| Compound | Symmetry | Method | Result |
|---|---|---|---|
| MnRb2GeS4 | Fddd, no. 70 | r2SCAN+rVV10 | largest sphere-integrated spin magnetisation 4.10 μ_B |
| InMnTeO6 | Pc, no. 7 | r2SCAN+U | largest sphere-integrated spin magnetisation 3.37 μ_B; avg. spin splitting (VBM − 1 eV to VBM) 0.158 eV; mean spin-splitting energy over the first 1 eV of the unoccupied bands 0.16 eV; energy of the lowest competing magnetic order relative to the lowest altermagnetic order -1.7 meV per magnetic atom |
| Zn3CrTi4 | P4/mmm, no. 123 | DFT (r2SCAN) | largest sphere-integrated spin magnetisation 1.55 μ_B |
| Al2Au2Eu | P4/nmm, no. 129 | DFT (r2SCAN) | largest sphere-integrated spin magnetisation 6.82 μ_B |
| AlFe3Sc2 | R-3m, no. 166 | DFT (r2SCAN) | largest sphere-integrated spin magnetisation 2.43 μ_B |
| double perovskite GdSr2SbO6 | - | DFT (r2SCAN) | largest sphere-integrated spin magnetisation 6.84 μ_B; avg. spin splitting (VBM − 1 eV to VBM) 0.019 eV; mean spin-splitting energy over the first 1 eV of the unoccupied bands 0.003 eV; energy of the lowest competing magnetic order relative to the lowest altermagnetic order 0.0 meV per magnetic atom |
| NiMgO2 | R-3m, no. 166 | r2SCAN+U | largest sphere-integrated spin magnetisation 1.69 μ_B |
| VRe2O9 | Cmc21 | r2SCAN+U+rVV10 | largest sphere-integrated spin magnetisation 0.67 μ_B; energy of the lowest competing magnetic order relative to the lowest altermagnetic order -6.3 meV per magnetic atom |